Computed values

## hydroxylated α-Al2O3(0001) (15.3 bridging OH/nm²), Br atom (in AlBr2; bonded to Al; accepting an H bond from O; one of 2 alike) of the adsorbed product of the step O-H* + AlBr3 → O-AlBr2* + HBr, adsorbed at an areal density of 0.73/nm²
r2SCAN+rVV10 results
remark: the product may have lower forms
Br-Al bond distance: 2.49 Å
d(H···A) of the H-bond accepted from O: 2.25 Å
vertical position with respect to the top non-H surface atom prior to adsorption: 2.7 Å